Sc3Al (space group Pm-3m), (111) surface plane, 12.6 Å film by PBEsol -> near-Fermi-level density of states (DOS, window half-width ≈ 0.2 eV) 1.527 states/eV per atom